cubic KLi$_7$O$_4$ (P$\bar{4}$3m, cubic) was studied in TPSSh (remark: doubtful: it includes the strain energy of another functional's geometry), where its energy of mixing from Li2O and K2O in the Fm-3m structure equals 227.0 meV/atom.